Simulation summary

crystal & symmetry & case & theory & surface energy γ [J/m²] \\
\hline
Rb6AlSb3 & P21/m & (10-1) surface & r2SCAN+rVV10 & 0.26 \\
AlCu2MnSe4(102) slab & No. 82 & - & DFT (r2SCAN) & 0.49 \\